{"formula": "W2RuNi", "sg": "I4/mmm", "case": "(100) surface, 5.7 Å film", "xc": "MACE-MPA-0 (machine-learned potential)", "surface energy γ [J/m²]": 3.13}
{"formula": "WIr5Al4(110) surface", "sg": "P4/mmm", "case": "4.1 Å film", "xc": "r2SCAN meta-GGA", "surface energy γ [J/m²]": 2.59}